Calculated properties

crystal  space group  case  functional  result
NaPSn  P6$_3$mc  -  r2SCAN+rVV10  average volume per atom 25.8 Å³/atom
zinc-blende SZn  -  P$_\text{S}$  the study of a defect in DD-RSH-CAM (in r2SCAN's lattice)  donor level below the CBM (DD-RSH-CAM) 3.43 eV; DD-RSH-CAM acceptor transition level of the defect relative to the valence band maximum 1.49 eV; min(E$_T$ − E$_V$, E$_C$ − E$_T$) for the deepest defect level in DD-RSH-CAM 1.49 eV